Compound  Symmetry  experiment  Functional  Remark  Result
tetragonal ordered Sn0.25Si0.25Ge0.5  P-4m2  -  DFT (PBEsol)  doubtful: differences from other cells or methods may come from unequal k-meshes, smearings or other settings  shear modulus (VRH average) 40.11 GPa; Young's modulus (Voigt–Reuss–Hill average) 99.50 GPa; elastic stiffness constant C11 121.7 GPa; elastic stiffness constant C12 26.08 GPa; elastic stiffness constant C13 43.74 GPa; elastic stiffness constant C33 104.0 GPa
rhombohedral Ta2CAl  R-3m  Ta2CAl (211 MAX phase, P63/mmc): shear modulus 121 GPa, Young's modulus 292 GPa  PET-MAD-S 1.6 (machine-learned potential)  -  shear modulus (VRH average) 102.7 GPa; Young's modulus (Voigt–Reuss–Hill average) 253.1 GPa; elastic stiffness constant C11 314.5 GPa; elastic stiffness constant C12 89.41 GPa; elastic stiffness constant C13 95.96 GPa; elastic stiffness constant C33 236.6 GPa
orthorhombic InCuAgRh  Pmmm  -  SevenNet-0 (machine-learned potential)  -  shear modulus (VRH average) 29.87 GPa; Young's modulus (Voigt–Reuss–Hill average) 83.02 GPa; Poisson's ratio (Voigt–Reuss–Hill average) 0.390; v_L (polycrystal) 4.074 km/s; transverse acoustic velocity v_T in polycrystalline form 1.732 km/s; Debye temperature from elastic constants 230.3 K
orthorhombic Zn2CdCaO4  Amm2  -  PET-OMat-S (machine-learned potential)  -  shear modulus (VRH average) 20.77 GPa; Young's modulus (Voigt–Reuss–Hill average) 58.03 GPa; Poisson's ratio (Voigt–Reuss–Hill average) 0.397; v_L (polycrystal) 5.102 km/s; transverse acoustic velocity v_T in polycrystalline form 2.110 km/s; Debye temperature from elastic constants 285.4 K